## β-Si3N4(0001) with 6.0 NH2 and 6.0 NH per nm², N atom (in H5N2Si; bonded to H, N and Si; accepting an H bond from N) of the adsorbed product of the step N-SiH2Cl* + N2H4 → N-SiH2(NHNH2)* + HCl (earlier: SiH2Cl2 binds at N-H and loses Cl as HCl), coverage 0.67 per nm²
r2SCAN ΔSCF on r2SCAN+rVV10 geometries results
remark: its lab check passed, but had no case like this; the product may have lower forms
EB(N 1s) (adsorbate-free surface E_vac = 0, calibrated to one experimental line): 403.51 eV
ΔEB(N 1s) relative to the substrate line: 3.09 eV
N 1s CLS in the initial-state approximation, relative to the substrate peak: 1.98 eV
core-hole screening contribution to the N 1s BE shift relative to the substrate signal: 1.11 eV